Simulation summary

| compound | system | method | remark | result |
|---|---|---|---|---|
| the gas-phase ligand exchange Al(CH3)2Cl + SiH3N(CH3)2 → Al(N(CH3)2)(CH3)Cl + SiH3CH3 | - | PBE0-D3(BJ)//ωB97X-D3(BJ) | not checked against measurements | H(TS) − H(separated reactants) at 298 K on the singlet (S = 0) surface -5.2 kJ mol⁻¹ |
| the gas-phase protolysis WCl5 + (CH3)2NNH2 → W(CH3N(CH3)NH)Cl4 + HCl | - | r2SCAN-D4//ωB97X-D3(BJ) | the same calculation in ωB97M-V missed its lab check on activation energies; strong spin-orbit coupling is left out | enthalpy of the doublet transition state relative to the separated reactants at 298 K -43.0 kJ mol⁻¹ |
| gas-phase reaction Pb(OEt)4 → Pb(OH)(OEt)3 + C2H4 | - | r2SCAN-D4//ωB97M-V | not checked against measurements | enthalpy of activation at 298 K (one step) 209.2 kJ mol⁻¹ |
| the gas-phase ligand exchange Cu(acac)2 + Zn(C2H5)2 → Cu(C2H5)(acac) + Zn(C2H5)(acac) | acac: acetylacetonate | PBE0-D3(BJ)//ωB97X-D3(BJ) | not checked against measurements; the saddle lies below the separated products | enthalpy of the doublet transition state relative to the separated reactants at 298 K -19.9 kJ mol⁻¹ |
| gas-phase reaction BiH2(tBu) → BiH + isobutane | - | ωB97M-V//PBE0-D3(BJ) | not checked against measurements; the products need a change of spin | enthalpy of activation at 298 K (one step) 148.1 kJ mol⁻¹; single-step barrier height in Gibbs free energy at 298 K and 1 bar 147 kJ mol⁻¹; single-step barrier height in Gibbs free energy at 500 K and 1 bar 146 kJ mol⁻¹; single-step barrier height in Gibbs free energy at 700 K and 1 bar 146 kJ mol⁻¹ |
| gas-phase reaction AlH2(Me-amd) → AlH + HMe-amd | HMe-amd: N,N'-dimethylacetamidine, Me-amd: N,N'-dimethylacetamidinate | optB88-vdW//PBE0-D3(BJ) | the same calculation in ωB97M-V missed its lab check on main-group barriers; the saddle lies below the separated products; a bond opens before this saddle, over an unknown barrier | activation enthalpy at 298 K (one step) 237.8 kJ mol⁻¹ |
| the gas-phase reaction InMe2(nPr) → InHMe2 + propene | - | CCSD(T)//PBE0-D3(BJ) | not checked against measurements | enthalpy of activation at 298 K (one step) 141.9 kJ mol⁻¹ |
| the gas-phase reaction Si(CH3)3(N(CH3)2) + SiCl(OSiH3)3 → SiCl(CH3)3 + Si(OSiH3)3(N(CH3)2) | second reactant: a molecular model of a chloride; surface modeled: silica | PBE0-D3(BJ)//ωB97X-D3(BJ) | not checked against measurements; part of the path wasn't followed, so the barrier may be higher | H(TS) − H(separated reactants) at 298 K on the singlet (S = 0) surface 90.6 kJ mol⁻¹ |
| the gas-phase reaction Rh(MeCp)(cod) + NH3 → Rh(NH2)(cod) + MeCpH | cod: 1,5-cyclooctadiene | PBE0-D3(BJ) | not checked against measurements; the saddle lies below the separated products; the barrier from the reactants' complex may be much higher | one-step activation enthalpy at 298 K relative to the separated reactants 139.7 kJ mol⁻¹; ΔS_act at 298 K, 1 bar (one step, reactants at infinite separation) -157 J/(mol K) |
| the gas-phase reaction MoOBr4 + NH3 → MoOBr3(NH2) + HBr | - | PBE0-D3(BJ)//ωB97M-V | not checked against measurements; the saddle lies below the separated products; the barrier from the reactants' complex may be much higher | one-step activation enthalpy at 298 K relative to the separated reactants 29.8 kJ mol⁻¹ |
| gas-phase reaction Ge(NEtMe)2 → Ge(NHMe)(NEtMe) + C2H4 | - | ωB97M(2)//PBE0-D3(BJ) | not checked against measurements | enthalpy of activation at 298 K (one step) 284.7 kJ mol⁻¹ |
| gas-phase reaction BH3 + H2S → BH2(SH) + H2 | - | PBE0-D3(BJ) | not checked against measurements; the barrier from the reactants' complex may be much higher | one-step activation enthalpy at 298 K relative to the separated reactants -14.4 kJ mol⁻¹; ΔS_act at 298 K, 1 bar (one step, reactants at infinite separation) -132 J/(mol K) |
| the gas-phase oxidative addition IrCp(CO) + H2 → IrH2Cp(CO) | - | r2SCAN-D4//ωB97X-D3(BJ) | the same calculation in ωB97M-V missed its lab check on activation energies; strong spin-orbit coupling is left out | ΔH‡(298 K) relative to separated reactants on the triplet surface 38.3 kJ mol⁻¹ |
| the gas-phase addition Nb((CH3)3CN)(N(CH3)2)3 + NH3 → Nb((CH3)3CNH)(N(CH3)2)3(NH2) | - | PBE0-D3(BJ)//ωB97X-D3(BJ) | not checked against measurements | H(TS) − H(separated reactants) at 298 K on the singlet (S = 0) surface 67.0 kJ mol⁻¹ |
| gas-phase reaction AlCl2(NHtBu) → AlCl2(NH2) + Me2C=CH2 | - | PBE0-D3(BJ) | not checked against measurements | enthalpy of activation at 298 K (one step) 289.7 kJ mol⁻¹; activation entropy ΔS‡ at T = 298 K and p = 1 bar for a single step 17 J/(mol K) |
| the gas-phase reaction AlH2(CH2CHCH2) → AlH + CH3CHCH2 | - | rev-vdW-DF2//PBE0-D3(BJ) | the same calculation in ωB97M-V missed its lab check on main-group barriers; the saddle lies below the separated products | activation enthalpy at 298 K (one step) 99.6 kJ mol⁻¹ |
| the gas-phase reaction Hf(NHMe)(NMe2)3 → HfH(NMe2)3 + HN=CH2 | - | ωB97M-V//PBE0-D3(BJ) | not checked against measurements; the saddle lies below the separated products | enthalpy of activation at 298 K (one step) 173.4 kJ mol⁻¹; single-step barrier height in Gibbs free energy at 298 K and 1 bar 181 kJ mol⁻¹; single-step barrier height in Gibbs free energy at 500 K and 1 bar 184 kJ mol⁻¹; single-step barrier height in Gibbs free energy at 700 K and 1 bar 187 kJ mol⁻¹ |
| gas-phase reaction SiH3(NiPr2) + HF → SiH3F + HNiPr2 | - | ωB97M-V//PBE0-D3(BJ) | not checked against measurements; the barrier from the reactants' complex may be much higher | one-step activation enthalpy at 298 K relative to the separated reactants 5.2 kJ mol⁻¹; single-step Gibbs energy of the transition state relative to separated reactants at 298 K and 1 bar 54 kJ mol⁻¹; single-step Gibbs energy of the transition state relative to separated reactants at 500 K and 1 bar 87 kJ mol⁻¹; single-step Gibbs energy of the transition state relative to separated reactants at 700 K and 1 bar 120 kJ mol⁻¹ |
| the gas-phase reaction BH2F → BH + HF | - | PBE0-D3(BJ) | not checked against measurements; the saddle lies below the separated products | enthalpy of activation at 298 K (one step) 477.9 kJ mol⁻¹; activation entropy ΔS‡ at T = 298 K and p = 1 bar for a single step 14 J/(mol K) |
| gas-phase reaction Hf(CH3)2Cp2 + cyclo[NHSiH2NHSiH2] → Hf(cyclo[NSiH2NHSiH2])(CH3)2Cp + CpH | second reactant: a molecular model of a silazane ring of two Si; surface modeled: silicon nitride | PBE0-D3(BJ)//ωB97X-D3(BJ) | not checked against measurements; a structure keeps a stray imaginary mode | H(TS) − H(separated reactants) at 298 K on the singlet (S = 0) surface 109.2 kJ mol⁻¹ |
| the gas-phase reaction Al(OMe)3 + NH3 → Al(NH2)(OMe)2 + MeOH | - | ωB97M(2)//PBE0-D3(BJ) | not checked against measurements; the saddle lies below the separated products; the reactants first form a complex; the barrier from the reactants' complex may be much higher | one-step activation enthalpy at 298 K relative to the separated reactants -27.8 kJ mol⁻¹ |
| gas-phase reaction Hf(NMe2)4 + NH3 → Hf(NH2)(NMe2)3 + HNMe2 | - | CCSD(T)//PBE0-D3(BJ) | not checked against measurements; the barrier from the reactants' complex may be much higher | one-step activation enthalpy at 298 K relative to the separated reactants 8.2 kJ mol⁻¹ |
| gas-phase reaction SnH3(NHMe) → SnH2 + MeNH2 | - | ωB97M-V//PBE0-D3(BJ) | not checked against measurements | enthalpy of activation at 298 K (one step) 198.1 kJ mol⁻¹; single-step barrier height in Gibbs free energy at 298 K and 1 bar 199 kJ mol⁻¹; single-step barrier height in Gibbs free energy at 500 K and 1 bar 199 kJ mol⁻¹; single-step barrier height in Gibbs free energy at 700 K and 1 bar 200 kJ mol⁻¹ |
| the gas-phase addition MoO2F2 + SiH2Cl2 → MoO(SiH2ClO)ClF2 | - | r2SCAN-D4//ωB97X-D3(BJ) | not checked against measurements | H(TS) − H(separated reactants) at 298 K on the singlet (S = 0) surface 44.0 kJ mol⁻¹ |
| gas-phase reaction Rh(Me-amd)(CO)2 + SiH4 → RhH(Me-amd)(SiH3)(CO)2 | Me-amd: N,N'-dimethylacetamidinate | ωB97M-V//ωB97X-D3(BJ) | this method missed its lab check on activation energies | H(TS) − H(separated reactants) at 298 K on the singlet (S = 0) surface 43.2 kJ mol⁻¹ |
| gas-phase reaction W((CH3)3CN)2(N(CH3)2)2 → WH((CH3)3CN)2(N(CH3)2) + CH3NCH2 | - | r2SCAN+rVV10//PBE0-D3(BJ) | the same calculation in ωB97M-V missed its lab check on main-group barriers | activation enthalpy at 298 K (one step) 198.9 kJ mol⁻¹ |
| gas-phase reaction Y(NEtMe)3 → YH(NEtMe)2 + MeN=CHMe | - | r2SCAN-D4//PBE0-D3(BJ) | not checked against measurements; the saddle lies below the separated products | enthalpy of activation at 298 K (one step) 80.6 kJ mol⁻¹ |
| the gas-phase silylation TaI5 + SiH4 → Ta(SiH3)I4 + HI | - | ωB97M-V//ωB97X-D3(BJ) | not checked against measurements | H(TS) − H(separated reactants) at 298 K on the singlet (S = 0) surface 104.2 kJ mol⁻¹ |
| the gas-phase reaction PtHMe(cod) → Pt(cod) + CH4 | cod: 1,5-cyclooctadiene | ωB97M-V//PBE0-D3(BJ) | not checked against measurements; the saddle lies below the separated products | enthalpy of activation at 298 K (one step) 114.1 kJ mol⁻¹; single-step barrier height in Gibbs free energy at 298 K and 1 bar 110 kJ mol⁻¹; single-step barrier height in Gibbs free energy at 500 K and 1 bar 108 kJ mol⁻¹; single-step barrier height in Gibbs free energy at 700 K and 1 bar 106 kJ mol⁻¹ |
| gas-phase reaction HfCpCl3 + Si(NH2)4 → Hf(NH2)CpCl2 + SiCl(NH2)3 | second reactant: a molecular model of an amino group; surface modeled: silicon nitride | r2SCAN-D4//ωB97X-D3(BJ) | not checked against measurements; the saddle lies below the separated products; another of the model's groups binds in the highest saddle, which may lie too low | H(TS) − H(separated reactants) at 298 K on the singlet (S = 0) surface -15.1 kJ mol⁻¹ |
| gas-phase reaction Al(CH3)ClF → AlCl + CH3F | - | CCSD(T)//PBE0-D3(BJ) | the same calculation in ωB97M-V missed its lab check on main-group barriers | activation enthalpy at 298 K (one step) 443.5 kJ mol⁻¹ |
| gas-phase protolysis MoH2Cp2 + CH3OH → MoH2(CH3O)Cp + CpH | - | r2SCAN-D4//ωB97X-D3(BJ) | the same calculation in ωB97M-V missed its lab check on activation energies; the saddle lies below the separated products | H(TS) − H(separated reactants) at 298 K on the singlet (S = 0) surface 126.2 kJ mol⁻¹ |